{"formula": "10 µm of 3C-BN, doped to 1e16 cm⁻³", "xc": "PBE bands corrected to HSE06 with PBE electron-phonon scattering, in energy-diffusion and device equations", "breakdown voltage [V]": 3120}
{"formula": "3C-SiC (thickness 6 µm, doping 1e16 cm⁻³)", "xc": "VASP (PBE)", "breakdown voltage [V]": 374, "electron drift velocity vn at electrical breakdown [10⁷ cm/s]": 1.44, "hole impact ionization threshold energy [eV]": 2.65}
{"formula": "20-micron 4H-BP layer with 3.7E15/cm³ doping", "xc": "VASP (PBE)", "breakdown voltage [V]": 803, "peak E-field at breakdown [MV/cm]": 1.05, "field at which the electron ionization coefficient α equals 10⁴ cm⁻¹ [MV/cm]": 1.26}
{"formula": "8 µm thick 2H-Ga3InN4 layer with a doping concentration of 2 × 10¹⁵ cm⁻³", "xc": "Quantum ESPRESSO (PBE)", "breakdown voltage [V]": 347, "tunneling current density at breakdown (log10) [A/cm²]": -1.86, "electron drift velocity vn at electrical breakdown [10⁷ cm/s]": 1.79, "hole impact ionization threshold energy [eV]": 2.01}
{"formula": "1.15 µm of AlGaSb2, doped to 1e15 cm⁻³", "xc": "VASP (PBE)", "breakdown voltage [V]": 21.3, "tunneling current density at breakdown (log10) [A/cm²]": -1.55, "electron drift velocity vn at electrical breakdown [10⁷ cm/s]": 0.462, "field at which a hole creates 10⁴ electron–hole pairs per centimetre travelled [MV/cm]": 0.176}
{"formula": "InP film of thickness 1.4 µm and doping density 1.5 × 10^16 cm^-3", "xc": "diode avalanche simulation with ionisation coefficients from HSE06-matched PBE bands and PBE phonons", "breakdown voltage [V]": 59.6}
{"formula": "2H-C (thickness 10 µm, doping 2E15 cm⁻³)", "xc": "Quantum ESPRESSO (PBE)", "breakdown voltage [V]": 2720, "peak E-field at breakdown [MV/cm]": 3.04, "hole impact ionization threshold energy [eV]": 6.40}
{"formula": "1-µm-thick GaAs layer doped at 1 × 10¹⁵ cm⁻³", "xc": "VASP (PBE)", "breakdown voltage [V]": 24.0, "tunneling current density at breakdown (log10) [A/cm²]": 2.75, "impact ionisation threshold for electrons [eV]": 2.63, "electron drift velocity vn at electrical breakdown [10⁷ cm/s]": 0.551, "field at which a hole creates 10⁴ electron–hole pairs per centimetre travelled [MV/cm]": 0.215}
{"formula": "0.92-µm-thick Ga4As3P layer doped at 1 × 10¹⁵ cm⁻³", "xc": "VASP (mBJ)", "breakdown voltage [V]": 37.8, "electron drift velocity vn at electrical breakdown [10⁷ cm/s]": 0.535, "field at which a hole creates 10⁴ electron–hole pairs per centimetre travelled [MV/cm]": 0.407}
{"formula": "1.6-µm-thick (GeSi)(Si) layer doped at 2 × 10¹⁵ cm⁻³", "xc": "VASP (PBE)", "breakdown voltage [V]": 34.2, "electron drift velocity vn at electrical breakdown [10⁷ cm/s]": 0.876, "field at which a hole creates 10⁴ electron–hole pairs per centimetre travelled [MV/cm]": 0.263}
{"formula": "0.65-µm-thick AlSb layer doped at 1 × 10¹⁵ cm⁻³", "xc": "VASP (PBE)", "breakdown voltage [V]": 18.9, "impact ionisation threshold for electrons [eV]": 2.19, "electron drift velocity vn at electrical breakdown [10⁷ cm/s]": 0.614}
{"formula": "0.92 µm of Ga3InAsP3, doped to 1e15 cm⁻³", "xc": "VASP (mBJ)", "breakdown voltage [V]": 48.8, "field at which a hole creates 10⁴ electron–hole pairs per centimetre travelled [MV/cm]": 0.515}
{"formula": "9-micron 4H-Al3GaN4 layer with 2E15/cm³ doping", "xc": "Quantum ESPRESSO (PBE)", "breakdown voltage [V]": 3200, "peak E-field at breakdown [MV/cm]": 3.75, "tunneling current density at breakdown (log10) [A/cm²]": -5.58, "field at which the electron ionization coefficient α equals 10⁴ cm⁻¹ [MV/cm]": 5.72, "electron drift velocity vn at electrical breakdown [10⁷ cm/s]": 0.753}
{"formula": "40-micron 4H-GaN layer with 2E15/cm³ doping", "xc": "VASP (mBJ)", "breakdown voltage [V]": 7060, "field at which the electron ionization coefficient α equals 10⁴ cm⁻¹ [MV/cm]": 4.25}
{"formula": "0.95 µm of GeSi, doped to 1e15 cm⁻³", "xc": "VASP (PBE)", "breakdown voltage [V]": 21.7, "electron drift velocity vn at electrical breakdown [10⁷ cm/s]": 0.843, "field at which a hole creates 10⁴ electron–hole pairs per centimetre travelled [MV/cm]": 0.227}
{"formula": "9 µm thick 2H-AlN layer with a doping concentration of 2 × 10¹⁵ cm⁻³", "xc": "Quantum ESPRESSO (PBE)", "breakdown voltage [V]": 4130, "peak E-field at breakdown [MV/cm]": 4.78, "tunneling current density at breakdown (log10) [A/cm²]": -7.13, "field at which the electron ionization coefficient α equals 10⁴ cm⁻¹ [MV/cm]": 5.47, "electron drift velocity vn at electrical breakdown [10⁷ cm/s]": 0.954}
{"formula": "3C-AlGa3N4 voltage-blocking layer 20 µm thick with a dopant concentration of 4·10¹⁵ cm⁻³", "xc": "VASP (mBJ)", "breakdown voltage [V]": 4060, "peak E-field at breakdown [MV/cm]": 2.82, "tunneling current density at breakdown (log10) [A/cm²]": -16.2, "field at which the electron ionization coefficient α equals 10⁴ cm⁻¹ [MV/cm]": 3.87}
{"formula": "1.1-µm-thick AlAs layer doped at 1 × 10¹⁵ cm⁻³", "xc": "diode avalanche simulation with ionisation coefficients from HSE06-matched PBE bands and PBE phonons", "breakdown voltage [V]": 51.2}
{"formula": "0.65 µm of Al3InP4, doped to 1e15 cm⁻³", "xc": "VASP (PBE)", "breakdown voltage [V]": 42.1, "impact ionisation threshold for electrons [eV]": 2.89}